{"compound": "Hf2InN(11-20) surface", "space_group": "R3m, no. 160", "system": "4.8-Å-thick slab", "method": "r2SCAN+SOC", "electronic density of states near the Fermi level (within about 0.2 eV) [states/eV per atom]": 0.696}
{"compound": "Sc4Pt2PdAg", "space_group": "R-3m, no. 166", "system": "Zr-on-Sc substitution (8-fold site), sublattice concentration 1/16", "method": "r2SCAN+SOC", "remark": "doubtful: it includes the strain energy of another functional's geometry", "ΔE_sub [eV]": 0.67}
{"compound": "Rh3Pt", "space_group": "P63/mmc, no. 194", "method": "optB86b-vdW", "electronic density of states near the Fermi level (within about 0.4 eV) [states/eV per atom]": 1.815}
{"compound": "Ba4CoNi3Ga8", "space_group": "Cm", "method": "DFT (PBEsol)", "electronic density of states near the Fermi level (within about 0.4 eV) [states/eV per atom]": 0.634, "E_mix (ref. BaNiGa2 and BaCoGa2, both Cmcm) [meV per atom]": -0.502}
{"compound": "antiferrodistortive SrTiO3", "system": "Ba-on-Ti substitution, sublattice concentration 1/8", "method": "DFT (r2SCAN)", "ΔE_sub [eV]": 10.85}
{"compound": "GdYCuO4", "space_group": "Cmcm, no. 63", "method": "DFT (r2SCAN)", "volume [Å^3/atom]": 12.5}
{"compound": "Pb6SSe2Te3", "space_group": "P3m1, no. 156", "method": "DD-r2SCANH", "calculated widest band gap in the vicinity of the Fermi level [eV]": 0.894, "calculated highest occupied to lowest unoccupied eigenvalue gap [eV]": 0.894}
{"compound": "Cs2MgBr4", "space_group": "I4/mmm, no. 139", "method": "DFT (LDA)", "C33 [GPa]": 48.09, "C44 [GPa]": 2.99, "ω_max(Γ) of the simulation cell [1/cm]": 240.4, "Poisson's ratio from the Hill-averaged bulk and shear moduli": 0.346, "speed of sound (longitudinal, polycrystalline) [km/s]": 2.865, "transverse sound velocity v_t of the polycrystalline aggregate [km/s]": 1.391}
{"compound": "Zr5V2C2N5", "space_group": "P1", "system": "neutral N vacancy (site 2 of 5), 28-atom cell", "method": "hybrid DFT (HSE06)", "remark": "doubtful: the cells may differ in a second way, such as a distortion that only some of them made, so their differences needn't come from the stated change", "electronic density of states near the Fermi level (within about 0.4 eV) [states/eV per atom]": 0.279}
{"compound": "Ba2Pt6SiAs", "space_group": "R-3m, no. 166", "method": "DFT (PBEsol)", "incompressibility [GPa]": 127}
{"compound": "YAlGe", "space_group": "I4/mmm, no. 139", "system": "neutral Y-site vacancy, 30-site supercell, all Δμ = 0 relative to the elemental phases", "method": "r2SCAN+rVV10", "remark": "doubtful", "energy of formation [eV]": 3.10}
{"compound": "LiZn2GaSe4", "space_group": "I-42m, no. 121", "system": "Al-on-Ga substitution, sublattice concentration 1/4", "method": "DFT (r2SCAN)", "unit-cell parameter a [Å]": 5.737, "unit-cell parameter c [Å]": 11.13, "average of the 4 shortest interatomic distances from the doping site [Å]": 2.395, "ΔV/V (per-atom volumes) [%]": -0.089}
{"compound": "Au6Ag2Zn3(100) surface", "space_group": "C2/m, no. 12", "system": "13.9-Å-thick slab", "method": "DFT (PBEsol)", "workfunction [eV]": 4.74}
{"compound": "geikielite (MgTiO3)", "space_group": "R-3, no. 148", "system": "Ag-on-Ti substitution, sublattice concentration 1/8", "measured": "undoped MgTiO3 (R-3): band gap = 3.7 eV (298 K)", "method": "LAK", "calculated widest band gap in the vicinity of the Fermi level [eV]": 2.221, "calculated highest occupied to lowest unoccupied eigenvalue gap [eV]": 0.000}
{"compound": "Zn4Se3Te", "space_group": "Amm2, no. 38", "system": "Bi-on-Te substitution, sublattice concentration 1/4", "method": "DFT (r2SCAN)", "ΔE_sub [eV]": 2.25}
{"compound": "Nb6NiCu", "space_group": "I4/mmm, no. 139", "method": "DFT (PBEsol)", "volume [Å^3/atom]": 15.9}